Computed values

Task: estimate the PET-OMat-S (machine-learned potential) result for HfCrP (P-62m).
Answer: bulk modulus 190 GPa

Q: What does PBEsol give for ZrCuGe (P4/nmm)?
A: The bulk modulus is 149 GPa.